Q: What does HSE06@PBE give for kalsilite (KAlSiO4) [P63] (-2% biaxial strain in the (0001) plane)?
A: The theoretical smallest direct gap is 6.577 eV.

Q: What does PET-OMat-S+D3(BJ) (machine-learned potential) give for WMoS$_{3}$Se [Cm, monoclinic] (-3% biaxial strain in the (100) plane)?
A: The volume is 17.3 Å³/atom.

Task: estimate the PBEsol+SOC result for a 2D sheet of TiReS$_{3}$Se.
Answer: density of states within about 0.2 eV of the Fermi level 0.324 states/eV per atom

Q: What does PBEsol give for intermetallic CoCuAl$_{3}$ [P3m1, trigonal] (-1% biaxial strain in the (11-20) plane)?
A: The density of states within about 0.2 eV of the Fermi level is 0.274 states/eV per atom, the energy relative to the unstrained cell is 2.605 meV/atom and the mean in-plane stress, positive in tension is -3.038 GPa.

Q: What does WC give for 27R-silicon carbide [R3m, rhombohedral]?
A: The theoretical smallest direct gap is 3.106 eV.
Measurements on SiC (cubic, F-43m) find a smallest direct gap of 6.0 eV (300 K).

Task: estimate the MACE-MPA-0+D3(BJ) (machine-learned potential) result for InGa7Se8 [P3m1].
Answer: volume 25.3 Å³/atom

Q: What does r2SCAN+D3(BJ) give for NbMo2WSe8 [Pmm2] (-1.5% biaxial strain in the (010) plane)?
A: The lattice constant a is 3.292 Å, the lattice constant b is 12.98 Å, the lattice constant c is 5.705 Å, the density is 7.498 g/cm³, the mean distance to the nearest neighbour is 2.526 Å and the shortest distance from Mo to its first shell of neighbours is 2.522 Å.

Task: estimate the PBE result for intermetallic ErLa$_{4}$V$_{5}$ [P4/mmm, tetragonal].
Answer: volume 25.3 Å³/atom

Task: estimate the PBE+D3(BJ) result for AuBiO2 [P4mm].
Answer: bulk modulus 68 GPa

Q: What does GFN1-xTB (tight binding) give for InAlPAs [P3m1] (+1% biaxial strain in the (0001) plane, other dimensions held) (remark: without LO-TO splitting)?
A: The top optical phonon is 399 cm-1.

Task: estimate the vdW-DF result for MoSSe [P$\bar{6}$m2, hexagonal].
Answer: theoretical smallest direct gap 0.950 eV

Q: What does PBE+D4 give for NaTl [Fd-3m] (+2% biaxial strain in the (110) plane)?
A: The density of states within about 0.2 eV of the Fermi level is 0.414 states/eV per atom, the mean Fermi velocity is 6.666 10⁵ m/s, the energy relative to the unstrained cell is 2.640 meV/atom and the mean in-plane stress, positive in tension is 0.696 GPa.

Task: estimate the PBE result for Pd4SiGe3 [Pm] (remark: doubtful: it includes the strain energy of another functional's geometry).
Answer: energy of formation -0.45 eV/atom

Q: What does MACE-MPA-0 (machine-learned potential) give for intermetallic TiCrCo$_{4}$ [F$\bar{4}$3m, cubic] (-0.75% biaxial strain in the (001) plane)?
A: The volume is 12.2 Å³/atom.

Q: What does rev-vdW-DF2 give for BiNbTe4 [P21/m] (at 1 GPa)?
A: The theoretical band gap is 0.00 eV.

Q: What does PBE give for PbBF$_{4}$I [F$\bar{4}$3m, cubic]?
A: The theoretical band gap is 2.52 eV.